PET-MAD-S 1.6 (machine-learned potential) gives orthorhombic ZnY2Si [Amm2] a bulk modulus of 64 GPa.
MACE-MPA-0 (machine-learned potential) gives CaGe [Cmcm] (-3% biaxial strain in the (001) plane) a volume of 23.8 Å³/atom.